DFT results

formula  space group  case  functional  result
CsLiTlBi  R3m  -  DFT-LDA  calculated largest energy gap near the Fermi level 0.318 eV; calculated energy gap between occupied and unoccupied states 0.318 eV
orthorhombic Ti<sub>2</sub>MnRh<sub>2</sub>AuAlGa  I2<sub>1</sub>2<sub>1</sub>2<sub>1</sub>  -  HSE06 hybrid DFT  electronic DOS in a window of about ±0.4 eV centered on the Fermi energy 0.266 states/eV per atom; enthalpy of mixing ΔH<sub>mix</sub> from the P-4m2 end members Ti<sub>2</sub>MnRh<sub>2</sub>AuGa<sub>2</sub> and Ti<sub>2</sub>MnRh<sub>2</sub>AuAl<sub>2</sub> -0.728 meV/atom
orthorhombic CaO<sub>3</sub>  Aea2  (010) face, 9.1 Å slab  HSE06 hybrid DFT  calculated bandgap energy 4.82 eV
orthorhombic Sc<sub>2</sub>Ru<sub>3</sub>Al  Cmmm  (010) face, 13.1 Å slab  PET-OMat-S (machine-learned potential)  surface energy γ 1.69 J m⁻²